r2SCAN predicts that one impact of a neutral 35 eV Ar atom on Si(100)-(2×1), with one F on each dimer atom (incident along the normal, on a line that passes 1.31 Å from Si 2.5 Å below the top and 0.63 Å from Si 3.9 Å below the top, slab at 0 K) (remark: not checked against measurements; one trajectory, not a mean) has a lasting energy change (of the relaxed slab holding the Ar and whatever left it, at rest, over the untouched slab and the free projectile) of 5.97 eV.

r2SCAN+rVV10 on r2SCAN geometries gives one impact of a neutral 50 eV Ne atom on monoclinic-phase HfO₂(1̄11) without adsorbates (incident along the normal, aimed at a point 0.1 Å from the highest Hf atom, on a line that passes 1.69 Å from O at the top and 0.10 Å from Hf 0.9 Å below the top, slab at 0 K) (remark: not checked against measurements; the pseudopotentials make the closest collision's repulsion too high; one trajectory, not a mean; too near zero to tell its sign) a ΔE from the pre-impact slab and free projectile to the relaxed slab and everything that left it, at rest of 0.14 eV.